First-principles data

At the DFT-r2SCAN level, a ruthenium substitutional on aluminum in luzonite AlGa₃As₄ [P4̄3m, no. 215] (ordered alloy) shows a Q_Bader(Ru), q = +1 of 0.14 e, a Q_Bader(Ru), q = 0 of 0.12 e and a Q_Bader(Ru), q = -2 of 0.04 e.